Q: What does DFT-r2SCAN give for Sc₃RhInGa₂Ge₂ in Amm2?
A: The resistivity times mean free path along worst axis is 33.8 ×10⁻¹⁶ Ω m².